According to r2SCAN+rVV10, Co7Ta2 (C2/m) has a density of states within about 0.2 eV of the Fermi energy of 0.954 states/eV per atom, a spin polarization P close to the Fermi level of -42.65 % and a largest atomic spin magnetic moment of 1.726 Bohr magnetons. At the DFT (PBEsol) level, Hf4ZrN4 (I4/m) (-0.5% biaxial strain in the (001) plane) (remark: doubtful: the average over energy may be far from the value at the Fermi level itself, and can even change the other way) shows a density of states within about 0.2 eV of the Fermi energy of 0.430 states/eV per atom. According to optB88-vdW, Sn2Ag3Cu3Sb2 (Pm) (remark: doubtful) has a density of states within about 0.2 eV of the Fermi energy of 0.411 states/eV per atom. At the mBEEF level, ζ′-SnAu5 ((0001) in-plane biaxial strain of -1.5%) (remark: doubtful: the k-mesh, or the interpolation on it, may be too coarse) shows a density of states within about 0.2 eV of the Fermi energy of 0.255 states/eV per atom. According to hybrid DFT (HSE06), AlPd6Ta (P4/mmm) has a density of states within about 0.2 eV of the Fermi energy of 0.108 states/eV per atom. At the DFT (LDA) level, Zn2Ca6N (Fm-3m) (cell parameters taken from Ca6Mg2N) (remark: doubtful) shows a density of states within about 0.2 eV of the Fermi energy of 0.872 states/eV per atom. According to PBEsol+SOC, TiSi3NbC5 (P3m1) has a density of states within about 0.2 eV of the Fermi energy of 0.318 states/eV per atom. At the MS-PBEl level, Mo2TaS4 (C2/m) shows a density of states within about 0.2 eV of the Fermi energy of 0.335 states/eV per atom.